orthorhombic ordered Hf0.75Zr0.25 [#44]
functional: DFT-r2SCAN
average volume of hafnium atoms by Bader partitioning: 23.5 Å3
average volume of zirconium atoms by Bader partitioning: 19.9 Å3

tetragonal NiPdPt2 [#123]
functional: DFT-r2SCAN
average volume of nickel atoms by Bader partitioning: 9.6 Å3
average volume of palladium atoms by Bader partitioning: 14.2 Å3
average volume of platinum atoms by Bader partitioning: 16.4 Å3